Calculated properties

We ran rev-vdW-DF2 on Li2TlO2H (Amm2) and found that its net magnetic moment μ is 0.00 μ_B/atom.
We ran rev-vdW-DF2 on Sb2Te3 (R3m) and found that its net magnetic moment μ is 0.00 μ_B/atom.
We ran r²SCAN on Pd4NiScH4 (Cmmm) and found that its net magnetic moment μ is 0.00 μ_B/atom.
We ran r²SCAN on HfSiTe (P4/nmm) and found that its net magnetic moment μ is 0.00 μ_B/atom.
We ran r2SCAN+U on brunogeierite (Fe2GeO4) and found that its net magnetic moment μ is 0.00 μ_B/atom.
When PbBeSiO4 (Cc) is calculated with r²SCAN, the net magnetic moment μ is 0.00 μ_B/atom.
When Mg3SrGe (I4mm) is calculated with r²SCAN, the net magnetic moment μ is 0.00 μ_B/atom.
We ran GGA-PBEsol on Cd2RbSb2 (I4/mmm) and found that its net magnetic moment μ is 0.00 μ_B/atom.